Calculated properties

According to HSE06 hybrid DFT, CdZrNi2 in P4/mmm has an E_f of -0.23 eV/atom.
At the SOGGA level, Zr2AgZn in P4/mmm shows an E_f of -0.17 eV/atom.
According to HSE06 hybrid DFT, Sr8Pt2PdAu in P-1 has an E_f of -0.56 eV/atom.
At the RPA@PBEsol level, TaAu2 in I4/mmm (remark: doubtful: it includes the strain energy of another functional's geometry) shows an E_f of 0.01 eV/atom.
According to HSE06 hybrid DFT, MnRu2Bi in Fm-3m has an E_f of -0.02 eV/atom.
At the DFT-LDA level, TiCu2Al in P63/mmc (remark: doubtful: it includes the strain energy of another functional's geometry) shows an E_f of -0.29 eV/atom.
At the r2SCAN+D3(BJ) level, Zr2SnPtS8 in P3m1 shows an E_f of -1.21 eV/atom.
According to r2SCAN+SOC, La2CF2 in P-3m1 has an E_f of -2.57 eV/atom.